Calculated properties

| formula | symmetry | case | method | density of states within about 0.2 eV of the Fermi energy [states/eV per atom] | average of the two in-plane principal stresses (tension taken as positive) [GPa] |
|---|---|---|---|---|---|
| In2SbBi | P21/m | +2.4% biaxial strain in the (001) plane | GGA-PBEsol | 0.267 | 1.028 |